r2SCAN, from the optical spectrum gives Ti4GeC3 MAX phase a plasma energy of the free electrons of 3.83 eV.
DFT-r2SCAN gives BaNb7O9 [P4/mmm] a net magnetic moment of 0.00 μB per atom.